{"compound": "Co17 Sb1", "space_group": "C2/m, #12", "system": "dopant pair: middle", "method": "r²SCAN", "shortest Sb–Sb distance [angstrom]": 3.601}
{"compound": "In1 La3 Ni1 S6 Sb1", "space_group": "P1, #1", "system": "near pair", "method": "r²SCAN", "remark": "not the ground state", "shortest Sb–Sb distance [angstrom]": 2.813}
{"compound": "Mg2Cu4Si2S2SbTe5", "space_group": "P1", "system": "middle pair", "method": "r²SCAN", "shortest Sb–Sb distance [angstrom]": 4.188}
{"compound": "Cl6 Sb1 Se11", "space_group": "P1, #1", "system": "dopant pair: middle", "method": "rVV10", "shortest Sb–Sb distance [angstrom]": 3.829}
{"compound": "Na6 P2 Sb1 Se7", "space_group": "Cm, #8", "system": "near pair", "method": "r²SCAN", "shortest Sb–Sb distance [angstrom]": 3.000}
{"compound": "As2 Bi6 S11 Sb1", "space_group": "P1, #1", "system": "near pair", "method": "PBEsol", "shortest Sb–Sb distance [angstrom]": 2.885}